Hf₄C₂AsS in P-6m2 | SevenNet-l3i5 (machine-learned potential) | elastic stiffness coefficient c44 92.96 GPa | Voigt-Reuss-Hill Poisson ratio ν_VRH 0.296 | polycrystalline longitudinal sound velocity 4.902 km s⁻¹ | transverse acoustic velocity v_T in polycrystalline form 2.638 km s⁻¹ | θ_D from elastic constants 351.8 K
Ag₃PtMg₂O₆(100) in C2/m, 7.6 Å film | r2SCAN | specific surface energy 1.05 J m-2
ZnRuCa in C2/m, substitutional hafnium impurity at the calcium site (HfCa), 1 in 12 | r2SCAN | D(E) averaged from about 0.4 eV below to about 0.4 eV above E_F 0.622 states/eV per atom
ZnCoRuTa in F-43m, neutral tantalum-on-cobalt antisite defect (TaCo), 32-atom cell | HSE06 | D(E) averaged from about 0.4 eV below to about 0.4 eV above E_F 0.263 states/eV per atom